r²SCAN predicts that MnFe3B4 (Pm, No. 6) (+1% equibiaxial strain in (001)) has an electronic density of states near the Fermi level (within about 0.2 eV) of 0.547 states/eV per atom, a near-E_F spin polarization of -20.39 % and a maximum local spin moment of 2.326 μB.
r²SCAN predicts that TiMo3N4 (P2/m, No. 10) has an electronic density of states near the Fermi level (within about 0.2 eV) of 0.420 states/eV per atom.